Within r²SCAN+rVV10//rev-vdW-DF2, HI adsorbed on Mo(110) precovered with 12.5 CO per nm² (1.12 nm² cell) (remark: the same calculation in rev-vdW-DF2 missed its lab check on clean surfaces; an adsorbed state may be short-lived; it binds differently on the clean surface) is found to have an adsorption energy penalty vs. the clean surface (positive = weaker binding) of 0.85 eV.
Within RPBE//rev-vdW-DF2, SiH$_{3}$* on Ru(10$\bar{1}$5) bearing 2.4 pre-adsorbed N,N′-dimethylacetamidinate (Me-amd) ligands per nm² (1.69 nm² cell, Me-amd: N,N'-dimethylacetamidinate) (remark: the same calculation in rev-vdW-DF2 missed its lab check on clean surfaces; an adsorbed state may be short-lived; the clean surface's cell may differ in width) is found to have an adsorption energy penalty vs. the clean surface (positive = weaker binding) of 0.56 eV.
NH$_{2}$NH(ad) on a Rh(211) slab preloaded with 1.7 acac ligands per nm² (1.78 nm² cell, acac: acetylacetonate) was studied in RPBE//rev-vdW-DF2 (remark: the same calculation in rev-vdW-DF2 missed its lab check on clean surfaces; the clean surface was searched harder than the layer; the clean surface's cell may differ in width), where its adsorption energy penalty vs. the clean surface (positive = weaker binding) equals 0.27 eV.